Simulation summary

crystal & system & functional & remark & E_vac − E_VBM [eV] \\
\hline
SnPtS₂Se₂ & 2D sheet & RPBE & doubtful & 5.81 \\
stannous oxide & 2D sheet & PBE+D3(BJ) & - & 5.41 \\
Pb₃Ge₅S₃Se₅ & 2D sheet & r2SCAN+rVV10 & doubtful & 5.27 \\
tungsten diselenide & 2D sheet & r2SCAN meta-GGA & - & 5.33 \\
boron arsenide & 2D sheet & HSE06@PBE & - & 5.11 \\
CdTeMoO6 & sheet, +1% biaxial strain in its plane & DFT-LDA & - & 8.16 \\
ordered W₀.₅Mo₀.₅Te₂ & 2D sheet & DFT-LDA & - & 5.05 \\
ZrSnS2Se2 & sheet, +2% uniaxial strain along a shortest lattice vector, other dimensions held & optB88-vdW & - & 6.19 \\